DFT results

a learned potential, on a structure that it relaxed and DFT didn't run on tetragonal HfTa2 (I4/mmm), partner: MgO(001) finished: work of adhesion at the interface with MgO(001) by machine-learned force field (MLFF-optimised geometry, not DFT-optimised) = 0.61 J/m2, MLIP wetting ratio with MgO(001) (MLIP-relaxed structure, no DFT relaxation) = 0.14
r²SCAN+rVV10 run on monolayer MoSe2 supported on Cr (110) finished: unrelaxed work of separation W_sep = 1.63 J/m2, interfacial spacing = 2.30 Å, contact work function = 5.12 eV, vacuum level change (sheet-covered minus bare surface) = -0.600 eV